First-principles data

At the PBE+D3(BJ) level, InAg7O4 (P2/m) shows a formation energy of -0.1 eV per atom.